* SrPt₂BiP (I4mm, tetragonal): r2SCAN density of states within about 0.2 eV of the Fermi level 0.485 states/eV per atom
* cubic perovskite BaNbO₃, +4.5% [110]/[001] shear strain: PW91 density of states within about 0.2 eV of the Fermi level 0.251 states/eV per atom